Calculated properties

We ran harmonic transition-state theory on RPBE//rev-vdW-DF2 on the reaction Rh(MeCp)(chd)* + O* → Rh(chd)* + cyclo[C(CH3)(O)CHCHCHCH]* on Rh(100) (chd: 1,3-cyclohexadiene) (remark: the path may rise further; only an estimate, as no saddle converged) and found that its log10 of the site-normalized backward rate constant in s⁻¹ at unit coverages, 300 °C is -1.8. When the reaction RuCp2* + O* → Ru(cyclo[CCHCHCHCH])(Cp)* + OH* on Ru(10-11) is calculated with harmonic transition-state theory on optB88-vdW//rev-vdW-DF2 (remark: the same calculation in rev-vdW-DF2 missed its lab check on barriers; an adsorbate's ring lies on the surface, and has nearly left its metal), the log10 of the site-normalized backward rate constant in s⁻¹ at unit coverages, 300 °C is -16.7.